Simulation summary

| formula | symmetry | functional | result |
|---|---|---|---|
| Zr2PCl2 | R-3m | DFT (r2SCAN) | transport spin polarization (negative if minority spins dominate) 0.0 %; minimum directional plasma frequency 0.16 eV; max. eigenvalue of the ω_p tensor 2.14 eV; ρλ 37.8 10⁻¹⁶ Ω m²; ρλ along the best axis 25.3 10⁻¹⁶ Ω m²; rms group velocity of electrons at the Fermi energy 2.32 10⁵ m/s |
| Th2Pd2Se | I4/mmm | DFT (PBE) | transport spin polarization (negative if minority spins dominate) 0.0 %; difference between the maximum and minimum plasma frequencies 3.35 eV |
| rhombohedral Y₃Ni₂ | No. 148 | DFT (r2SCAN) | transport spin polarization (negative if minority spins dominate) 0.0 %; minimum directional plasma frequency 1.61 eV; max. eigenvalue of the ω_p tensor 1.83 eV; ρλ 28.5 10⁻¹⁶ Ω m²; ρλ along the best axis 25.1 10⁻¹⁶ Ω m²; (ρλ)_max (worst axis) 30.6 10⁻¹⁶ Ω m² |
| rhombohedral Nb₂PTe₂ | No. 166 | r2SCAN+rVV10 | transport spin polarization (negative if minority spins dominate) 0.0 %; rms group velocity of electrons at the Fermi energy 5.01 10⁵ m/s; minimum directional plasma frequency 0.64 eV; ρλ 21.8 10⁻¹⁶ Ω m²; ρλ along the best axis 14.7 10⁻¹⁶ Ω m²; (ρλ)_max (worst axis) 528.2 10⁻¹⁶ Ω m² |
| rhombohedral Zr₆N | No. 148 | DFT (r2SCAN) | transport spin polarization (negative if minority spins dominate) 0.0 % |
| Sc4B3C | R-3m | DFT (r2SCAN) | transport spin polarization (negative if minority spins dominate) 0.0 %; minimum directional plasma frequency 0.59 eV; max. eigenvalue of the ω_p tensor 3.90 eV; ρλ 17.1 10⁻¹⁶ Ω m²; ρλ along the best axis 11.7 10⁻¹⁶ Ω m²; (ρλ)_max (worst axis) 255.7 10⁻¹⁶ Ω m² |
| Nb4N5 | I4/m | DFT (r2SCAN) | transport spin polarization (negative if minority spins dominate) 0.0 %; minimum directional plasma frequency 2.90 eV; max. eigenvalue of the ω_p tensor 7.76 eV; ρλ 15.1 10⁻¹⁶ Ω m²; ρλ along the best axis 7.1 10⁻¹⁶ Ω m²; (ρλ)_max (worst axis) 35.0 10⁻¹⁶ Ω m² |
| tetragonal HoZrSb | No. 139 | r2SCAN+rVV10 | transport spin polarization (negative if minority spins dominate) 0.0 %; rms group velocity of electrons at the Fermi energy 3.15 10⁵ m/s; minimum directional plasma frequency 2.70 eV; ρλ 16.0 10⁻¹⁶ Ω m²; ρλ along the best axis 13.9 10⁻¹⁶ Ω m²; (ρλ)_max (worst axis) 23.3 10⁻¹⁶ Ω m² |
| KTi3Bi3Te | R-3m | DFT (r2SCAN) | transport spin polarization (negative if minority spins dominate) 0.0 %; minimum directional plasma frequency 0.30 eV; max. eigenvalue of the ω_p tensor 2.96 eV; ρλ 35.0 10⁻¹⁶ Ω m²; ρλ along the best axis 23.6 10⁻¹⁶ Ω m²; rms group velocity of electrons at the Fermi energy 3.81 10⁵ m/s |
| orthorhombic Li₂Al | No. 63 | r2SCAN+rVV10 | transport spin polarization (negative if minority spins dominate) 0.0 %; rms group velocity of electrons at the Fermi energy 8.75 10⁵ m/s; minimum directional plasma frequency 4.62 eV; ρλ 15.9 10⁻¹⁶ Ω m²; ρλ along the best axis 12.6 10⁻¹⁶ Ω m²; (ρλ)_max (worst axis) 20.6 10⁻¹⁶ Ω m² |
| cubic NiCuAl₂ | No. 225 | DFT (r2SCAN) | transport spin polarization (negative if minority spins dominate) 0.0 %; minimum directional plasma frequency 7.23 eV; max. eigenvalue of the ω_p tensor 7.23 eV; mean resistivity scaling figure of merit ρ_0λ 9.9 10⁻¹⁶ Ω m²; ρλ along the best axis 9.9 10⁻¹⁶ Ω m²; (ρλ)_max (worst axis) 9.9 10⁻¹⁶ Ω m² |
| Ta2RuPd2 | Immm | DFT (PBE) | transport spin polarization (negative if minority spins dominate) 0.0 % |
| tetragonal Y₂Tl₅O₂ | No. 139 | r2SCAN+rVV10 | transport spin polarization (negative if minority spins dominate) 0.0 %; rms group velocity of electrons at the Fermi energy 7.70 10⁵ m/s; minimum directional plasma frequency 1.97 eV; ρλ 16.4 10⁻¹⁶ Ω m²; ρλ along the best axis 12.0 10⁻¹⁶ Ω m²; (ρλ)_max (worst axis) 65.2 10⁻¹⁶ Ω m² |
| trigonal NaTi₂O₃ | No. 164 | DFT (r2SCAN) | transport spin polarization (negative if minority spins dominate) 0.0 %; minimum directional plasma frequency 0.17 eV; max. eigenvalue of the ω_p tensor 2.93 eV; ρλ 38.6 10⁻¹⁶ Ω m²; ρλ along the best axis 25.8 10⁻¹⁶ Ω m²; rms group velocity of electrons at the Fermi energy 4.40 10⁵ m/s |
| hexagonal Sc₆ReTe₂ | No. 189 | DFT (r2SCAN) | transport spin polarization (negative if minority spins dominate) 0.0 %; minimum directional plasma frequency 1.81 eV; max. eigenvalue of the ω_p tensor 2.09 eV; ρλ 27.2 10⁻¹⁶ Ω m²; ρλ along the best axis 22.3 10⁻¹⁶ Ω m²; (ρλ)_max (worst axis) 30.5 10⁻¹⁶ Ω m² |
| CaPdH2 | P4/mmm | r2SCAN+rVV10 | transport spin polarization (negative if minority spins dominate) 0.0 %; rms group velocity of electrons at the Fermi energy 8.05 10⁵ m/s; minimum directional plasma frequency 4.77 eV; ρλ 12.1 10⁻¹⁶ Ω m²; ρλ along the best axis 10.7 10⁻¹⁶ Ω m²; (ρλ)_max (worst axis) 16.3 10⁻¹⁶ Ω m² |
| cubic Ir₂BeGa | No. 225 | DFT (PBE) | transport spin polarization (negative if minority spins dominate) 0.0 % |
| Nb4BCS2 | P-3m1 | DFT (r2SCAN) | transport spin polarization (negative if minority spins dominate) 0.0 %; minimum directional plasma frequency 3.42 eV; max. eigenvalue of the ω_p tensor 5.23 eV; ρλ 13.4 10⁻¹⁶ Ω m²; ρλ along the best axis 11.0 10⁻¹⁶ Ω m²; (ρλ)_max (worst axis) 23.8 10⁻¹⁶ Ω m² |
| TaNb2InC2 | R3m | DFT (r2SCAN) | transport spin polarization (negative if minority spins dominate) 0.0 %; minimum directional plasma frequency 1.35 eV; max. eigenvalue of the ω_p tensor 2.20 eV; ρλ 47.5 10⁻¹⁶ Ω m²; ρλ along the best axis 38.6 10⁻¹⁶ Ω m²; (ρλ)_max (worst axis) 88.0 10⁻¹⁶ Ω m² |
| orthorhombic PaWB₂ | No. 62 | DFT (r2SCAN) | transport spin polarization (negative if minority spins dominate) 0.0 %; minimum directional plasma frequency 1.91 eV; max. eigenvalue of the ω_p tensor 2.64 eV; ρλ 20.1 10⁻¹⁶ Ω m²; ρλ along the best axis 16.2 10⁻¹⁶ Ω m²; (ρλ)_max (worst axis) 27.8 10⁻¹⁶ Ω m² |
| hexagonal Ba₃MnN₃ | No. 176 | r2SCAN+rVV10 | transport spin polarization (negative if minority spins dominate) 0.0 %; rms group velocity of electrons at the Fermi energy 2.65 10⁵ m/s; minimum directional plasma frequency 0.35 eV; ρλ 52.0 10⁻¹⁶ Ω m²; ρλ along the best axis 18.1 10⁻¹⁶ Ω m²; (ρλ)_max (worst axis) 847.9 10⁻¹⁶ Ω m² |
| AgSeS | Pmn21 | DFT (r2SCAN) | transport spin polarization (negative if minority spins dominate) 0.0 % |
| monoclinic LuNiIrB | No. 5 | DFT (PBE) | transport spin polarization (negative if minority spins dominate) 0.0 % |
| monoclinic Y₃IrI₃ | No. 11 | r2SCAN+rVV10 | transport spin polarization (negative if minority spins dominate) 0.0 %; rms group velocity of electrons at the Fermi energy 2.60 10⁵ m/s; minimum directional plasma frequency 0.35 eV; ρλ 61.1 10⁻¹⁶ Ω m²; ρλ along the best axis 29.4 10⁻¹⁶ Ω m²; (ρλ)_max (worst axis) 631.5 10⁻¹⁶ Ω m² |